First-principles data

| Crystal | Space group | Case | Theory | Remark | Result | measured |
|---|---|---|---|---|---|---|
| Ge2BiSbTe5 | #8 | - | DFT (r2SCAN) | doubtful: the k-mesh, or the interpolation on it, may be too coarse | lattice constant a 13.73 angstrom; b 6.022 angstrom; lattice parameter c 9.748 angstrom; calculated density 6.256 g/cm3; mean NN distance 2.842 angstrom; mean nearest-neighbour (NN) distance of antimony for a coordination number of 6 3.093 angstrom | - |
| (110)-oriented zinc-blende gallium monoarsenide surface | - | 4.0 Å slab | revPBE | - | theoretical band gap 1.58 eV | bulk GaAs (zincblende, F-43m): band gap = 1.42 eV (298 K) |
| nantokite (copper monochloride) | - | (110)-oriented surface, 16.9 Å slab | DFT-PBE | doubtful: it includes the strain energy of another functional's geometry | specific surface energy -0.30 J m-2 | - |
| ordered In0.25Ga0.75Se | #156 | Bi_Se defect (site 4 of 4), 1-in-16 replacement | PBEsol+D3 | doubtful | total spin magnetic moment of the cell 0.003 Bohr magnetons; highest spin moment of any atom 0.000 Bohr magnetons | - |